First-principles data

When Ta12W (R-3m) is calculated with r²SCAN, the ε′(633 nm) is 0.64 and the imaginary part of the dielectric function at 633 nm is 35.